Calculations on L11 PtCu ((11-20)-plane biaxial strain: +4.5%) with HSE03 yield a volume of 15 A^3/atom. Calculations on ordered Zn0.5Cd0.5AlCl4 [P1, no. 1] with r2SCAN+rVV10 yield a volume of 26 A^3/atom. With DFT-r2SCAN, we obtain for Mg3N2 [R-3c, no. 167] a lattice parameter a of 5.378 Å, a c-axis length of 14.25 Å, a mass density of 2.817 g/cc, a mean nearest-neighbour (NN) spacing of 2.086 Å, a minimum first-shell distance around N of 2.086 Å and a largest N–ligand distance in the first coordination shell of 2.196 Å. As measured, Mg3N2 (Ia-3) has a density of 2.712 g/cm³ (298 K). With DFT-PBEsol, we obtain for Ru2PtAl3 [P2/m] a volume of 13 A^3/atom.